DFT results

[PBEsol] (0001)-oriented Po surface (R3̄m), 12.6 Å slab: surface energy per unit area = 0.5 J m-2
[AM05] MgHg2ZnS4 (R3m), (11-20) surface, 10.1 Å film (remark: doubtful: it includes the strain energy of another functional's geometry): surface energy per unit area = 0.4 J m-2
[r2SCAN+D3(BJ)-ATM] (100)-oriented Sn₂AlTi₅ surface (I4/mcm), 10.5 Å slab: surface energy per unit area = 2.1 J m-2
[HSE06] (112̄0)-oriented NbHfCS surface (P6̄m2), 5.0 Å slab (remark: doubtful: it includes the strain energy of another functional's geometry): surface energy per unit area = 2.2 J m-2
[r2SCAN+rVV10] L12 Fe3Ga (Pm-3m), (311) surface, 4.3 Å film (remark: doubtful: it includes the strain energy of another functional's geometry): surface energy per unit area = 2.4 J m-2
[HSE06] (101̄0)-oriented Co₂CdF₆ surface (P3̄1m), 13.4 Å slab: surface energy per unit area = 0.7 J m-2
[optB88-vdW] (110)-oriented rock salt SnSe surface, 12.6 Å slab: surface energy per unit area = 0.4 J m-2
[SevenNet-l3i5 (machine-learned potential)] (010)-oriented La₆GeTe₃S₂ surface (C2/m), 12.9 Å slab: surface energy per unit area = 0.6 J m-2